Computed values

Q: What does r²SCAN give for AgPt9Hf2 (P4/mmm)?
A: The unscreened plasma energy of free electrons is 4.40 eV, the least unscreened plasma energy over polarisations is 3.77 eV, the sunlight absorbed by an opaque piece is 40 %, the daylight through a 10 nm film is 11 %, the width of hyperbolic range is 0.00 eV and the mean interband ε2 from 800 to 2500 nm is 28.

Q: What does r²SCAN give for Au3Ba4Ge (Pmm2)?
A: The elastic constant (C11) is 51.5 GPa, the elastic constant (C12) is 27.2 GPa, the elastic constant (C13) is 26.3 GPa, the elastic constant (C22) is 55.3 GPa, the elastic constant (C23) is 22.0 GPa and the elastic constant (C33) is 48.7 GPa.